First-principles data

Formula & Symmetry & System & Functional & Remark & Dissociative adsorption barrier of gas-phase CO₂ (MLIP, on MLIP-relaxed structures) [eV] & Dissociation barrier of adsorbed CO₂ (MLIP, on MLIP-relaxed structures) [eV] & Transition-state energy ETS for dissociative adsorption of CO₂ (ML force field for both relaxation and energies) [eV] & E_ads(dissociated CO₂, adjacent fragments, MLIP//MLIP) [eV] \\
\hline
Ni-Ga-Al compound Ni₃Ga₂Al & Cmmm & (010)-oriented surface & PET-MAD, on structures that it relaxed and DFT didn't & on (010), C next to Ni, O to Ga and Ni & 0.79 & 0.97 & 0.79 & -0.26 \\